First-principles data

compound; space group; system; functional; remark; result
SrTe; P63/mmc; -; optPBE-vdW; doubtful: it includes the strain energy of another functional's geometry; formation energy -1.78 eV/atom
Ni7Fe5; Cmmm, #65; -; GGA-PBEsol; -; "density of states within about 0.4 eV of the Fermi level 1.143 states/eV per atom; spin polarisation near the Fermi level -32.96 %; largest spin moment on one atom 2.640 μB"
AgAs2; P21/c, #14; -; GGA-PBEsol; -; volume 22.1 Å³/atom
PdIr9W2; P4/mmm, #123; Pd-site Ni (Ni_Pd), site fraction 1/4; BEEF-vdW; -; density of states within about 0.4 eV of the Fermi level 0.741 states/eV per atom